* β-oxygen (R-3m, rhombohedral): PBEsol+D3(BJ) computed band gap 1.54 eV
* Li3AgAl4O8 (R-3m): DD-RSH-CAM computed band gap 6.96 eV